Within LAK on r2SCAN geometries, an In atom (neighbours O at 2.09, 2.09, 2.13, 2.14 and 2.21 Å; nearest metal Ga at 3.04 Å; 5.07 Å from the defect) at an O vacancy (charge +1; the missing O was bonded to 3 In and 1 Zn; nearest metals In at 2.1 Å, Zn at 2.2 Å, In at 2.6 Å, In at 3.1 Å and In at 3.3 Å) in non-crystalline InGaZnO4 formed by cooling at 3 kelvin per picosecond (remark: a learned potential made the glass; it may ionize in a larger cell; this form is never the stable one in HSE06) is found to have a net s spin on the atom (in its PAW sphere) of 0.009 electrons, a net p spin on the atom (in its PAW sphere) of 0.003 electrons and a net d spin on the atom (in its PAW sphere) of 0.000 electrons.